crystal & space group & method & atomic volume [Å3/atom] \\
\hline
Pd$_{2}$Mg & Pnma, no. 62 & r²SCAN & 15.3 \\